sulvanite-type TaCu₃Se₄ by LDA+U -> electron effective mass 0.98 m_e
GaB₃N₂As₂ (Pmm2, #25) by r²SCAN+rVV10 -> electron effective mass 0.46 m_e
AlIn₂P₂As (P3m1, #156) by PBE+D3 -> electron effective mass 0.06 m_e
ordered Ge₁.₅Si₁.₅N₄ (R3, #146), -2.4% uniaxial strain along [0001] by PBE+D3 -> electron effective mass 0.39 m_e
HfGeO₄ (P4̄2₁m, #113) by DFT-PBE -> electron effective mass 0.40 m_e
Al₃BiO₆ (R3, #146) by LAK -> electron effective mass 0.66 m_e
ordered CaHf₀.₅Zr₀.₅O₃ (Fm3̄m, #225), at 3 GPa by DFT (LDA) -> electron effective mass 0.48 m_e
ordered Sn₀.₅Ge₀.₂₅Si₀.₂₅ (P2₁/m, #11) by DFT-r2SCAN (remark: doubtful: the gap is so narrow that the bands may be inverted) -> electron effective mass 0.08 m_e
PbSc₂MgO₆ (Imm2, #44) by DFT-r2SCAN -> electron effective mass 0.46 m_e
InScAlN₃ (C2/m, #12), C2 order with 57% unlike pairs by DFT-PBEsol -> electron effective mass 0.25 m_e
wurtzite ZnSe (P6₃mc, #186), -0.75% biaxial strain in the (0001) plane by DFT-PBEsol -> electron effective mass 0.10 m_e [experiment: unstrained ZnSe (F-43m): electron mass = 0.16 m_e (zone-centre band edge, estimated for 0 K)]
ordered Ge₀.₅Si₀.₅O₂ (I4̄, #82) by optB88-vdW -> electron effective mass 0.58 m_e
ordered In₀.₂Ga₀.₂Al₀.₆N (R3m, #160), -2% biaxial strain in the (0001) plane by DFT-PBE -> electron effective mass 0.24 m_e
AgAuS (Cmcm) by MS2 (remark: doubtful: it relaxed to a cell whose proportions differ from the given one's by over 8%) -> electron effective mass 0.16 m_e
SrLi₄S₂Br₂ (P4/mmm, #123) by PW91 -> electron effective mass 0.66 m_e
ScInCu₂O₄ (P3̄m1, #164) by r²SCAN+D3(BJ) -> electron effective mass 0.52 m_e
BiRbO₂ (R3̄m, #166) by BLYP -> electron effective mass 0.33 m_e
RuTeSe (Pmn21) by WC -> electron effective mass 0.75 m_e
CsSbP2O8 (P-3), +1.6% uniaxial strain along [0001], other dimensions held by DFT-PBEsol -> electron effective mass 1.05 m_e
Ga₇P₄As₃ (R3m, #160) by DFT-PBE -> electron effective mass 0.06 m_e
TiO2 (P42nm) by rSCAN (remark: doubtful) -> electron effective mass 1.13 m_e [experiment: TiO2 (anatase, I41/amd): electron mass = 1 m_e (single crystal)]
Sc₃InZn₂O₈ (R3̄m, #166) by DFT-r2SCAN -> electron effective mass 0.36 m_e
AlB₃N₂P₂ (Imm2, #44) by PBE+D3(BJ) -> electron effective mass 0.55 m_e
ordered W₀.₅Mo₀.₅O₃ (P4cc, #103), -0.5% biaxial strain in the (001) plane by DFT-PBE (remark: doubtful: the result may have an error that comes from the set-up or the analysis) -> electron effective mass 0.24 m_e
Ti₂HfSr₃O₉ (P4/mmm, #123) by DFT (LDA) -> electron effective mass 0.61 m_e
ordered MoS₀.₅Se₁.₅ (P3m1, #156), +3.6% uniaxial strain along [0001], other dimensions held by DFT (LDA) -> electron effective mass 0.71 m_e
InLaSrO₄ (I4mm, #107) by DFT-PBEsol -> electron effective mass 0.70 m_e
NbScPb₂O₆ (Pmm2, #25) by DFT-PBEsol (remark: doubtful) -> electron effective mass 0.86 m_e
Ge₃Si₁₁ (Imm2, #44), at 6 GPa by DFT-PBE -> electron effective mass 0.28 m_e
ordered Na₀.₅Li₀.₅Cl₀.₅Br₀.₅ (R3m, #160), -2.25% uniaxial strain along [0001], other dimensions held by MS2 -> electron effective mass 0.41 m_e
ordered BaZr₀.₅Ti₀.₅O₃ (P4/mmm, #123), +4.5% uniaxial strain along [001], other dimensions held by DFT (LDA) (remark: doubtful) -> electron effective mass 0.68 m_e
GeTi₂O₆ (C222, #21), on the lattice of GeHf2O6 by DFT-r2SCAN -> electron effective mass 1.37 m_e